| compound | case | functional | remark | interatomic distance from the attacked Ga center to the leaving-group O [Å] | Ga(attacked)–O(molecule) distance [Å] | distance between the O of the molecule and the transferred H [Å] | r(leaving O···transferred H) [Å] |
|---|---|---|---|---|---|---|---|
| a-InGaZnO4 | reaction Ga-O + H2O → Ga-OH + H-O of one molecule with one Ga-O bond, final state for a typical Ga–O bond (1.84 Å), Ga coordinated by 4 O, leaving O coordinated by 2 Ga and 1 Zn, angles to the bond 115° and 122° | r2SCAN+rVV10 | a learned potential made the glass; other bonds change too; the attacked bond doesn't fully break | 2.02 | 1.99 | 2.50 | 1.00 |